{"formula": "Ag2CsRbTe4Zr", "sg": "No. 3", "case": "point defect P_Te (site 1 of 2), 1 in 16", "xc": "DFT (LDA)", "remark": "doubtful: it includes the strain energy of another functional's geometry", "substitution energy [eV]": 1.62}